## monoclinic Ti3Se2S2Cl4 (P2/m)
HSEsol results
theoretical bandgap energy: 0.49 eV

## Cs2CdPdCl6 (Fm-3m)
r2SCAN+rVV10 results
energy relative to competing phases: 30 meV/atom

## rhombohedral AgSbSe2 (R-3m)
HSEsol results
theoretical bandgap energy: 0.14 eV
measured: AgSbSe2 (rocksalt (B1), Fm-3m): band gap = 0.6 eV

## filled skutterudite LaRu4As12
r²SCAN results
ΔE_f: -0.56 eV atom⁻¹

## ThNiPt2 (Pnma)
r²SCAN results
total magnetic moment per atom: 0.00 Bohr magnetons per atom

## rhombohedral ReP2O7 (R-3)
r²SCAN results
maximum spin polarization of the current over all directions: 0.0 %
maximum altermagnetic splitting ΔE_max: 0.00 eV
mean altermagnetic band splitting: 0.000 eV

## monoclinic La2MnMoO6 (P2_1/c)
r²SCAN results
volume: 13.1 Å³/atom

## trigonal LaH2I (P-3m1)
r2SCAN+rVV10 results
total magnetic moment per atom: 0.00 Bohr magnetons per atom

## orthorhombic MgB2O4 (Ama2)
r²SCAN results
total magnetic moment per atom: 0.00 Bohr magnetons per atom

## monoclinic LiCuGaSe3 (Cc)
r²SCAN results
ΔE_f: -0.69 eV atom⁻¹

## trigonal Cs2HfBr6 (P-3m1)
r2SCAN+rVV10 results
ΔE_f: -1.91 eV atom⁻¹
measured: Cs2HfBr6 (Fm-3m): formation enthalpy = -1793 kJ/mol, or -2.065 eV/atom (298 K)

## tetragonal Hf2Rh2SiTe (P-4m2)
HSE06 results
theoretical E_g^dir: 1.33 eV

## Pd5Ga3 (Pbam)
GGA-PBE results
total magnetic moment per atom: 0.00 Bohr magnetons per atom

## triclinic PbMn2O3(CO3) (P1)
r2SCAN+rVV10 results
theoretical E_g^dir: 1.12 eV

## orthorhombic B5P3S3 (Pmm2)
r²SCAN results
ΔE_f: -0.44 eV atom⁻¹

## spinel ZnCr2S4 (Fd-3m), double counting: following, kelvin: 600
PBEsol+DMFT at 600 K, paramagnetic results
paramagnetic bandgap E_g calculated with DMFT: 1.6 eV
maximum persistent local moment μ_loc (one Cartesian component, paramagnetic DMFT): 3.1 μB
largest equal-time local moment along one axis in DMFT: 3.31 μB